We ran MACE-MPA-0 (machine-learned potential) on Ti8PbSi3N4 [R-3m] and found that its shear modulus (VRH average) is 77.18 GPa, its E<sub>VRH</sub> is 200.9 GPa, its elastic stiffness coefficient c<sub>11</sub> is 292.7 GPa, its elastic stiffness coefficient c<sub>12</sub> is 106.7 GPa, its elastic stiffness coefficient c<sub>13</sub> is 112.9 GPa and its elastic stiffness coefficient c<sub>33</sub> is 269.5 GPa.
When La<sub>2</sub>Co<sub>7</sub>PtSi<sub>2</sub> [No. 12] is calculated with MACE-MPA-0 (machine-learned potential), the shear modulus (VRH average) is 50.60 GPa, the E<sub>VRH</sub> is 134.6 GPa, the maximum phonon frequency at Γ (simulation cell) is 354.6 cm⁻¹, the excess enthalpy over a mechanical mixture of Cmmm LaPt<sub>4</sub>Si and Cmmm LaCo<sub>4</sub>Si is -35.09 meV per atom, the ν<sub>VRH</sub> is 0.330 and the v<sub>L</sub> (polycrystal) is 4.768 km s⁻¹.
When TaNb2W13 [Amm2] is calculated with MACE-MPA-0 (machine-learned potential), the shear modulus (VRH average) is 134.7 GPa, the E<sub>VRH</sub> is 357.0 GPa, the maximum phonon frequency at Γ (simulation cell) is 258.9 cm⁻¹, the excess enthalpy over a mechanical mixture of Amm2 Ta<sub>3</sub>W<sub>13</sub> and Amm2 Nb<sub>3</sub>W<sub>13</sub> is 0.701 meV per atom, the ν<sub>VRH</sub> is 0.325 and the v<sub>L</sub> (polycrystal) is 5.457 km s⁻¹.
When Au<sub>8</sub>CuIn<sub>2</sub> [No. 71] is calculated with PET-MAD-S 1.6 (machine-learned potential), the shear modulus (VRH average) is 19.83 GPa, the E<sub>VRH</sub> is 55.87 GPa, the ν<sub>VRH</sub> is 0.409, the v<sub>L</sub> (polycrystal) is 2.911 km s⁻¹, the v<sub>t</sub> (polycrystal) is 1.144 km s⁻¹ and the Debye temperature Θ<sub>D</sub> from the average sound velocity is 145.6 K.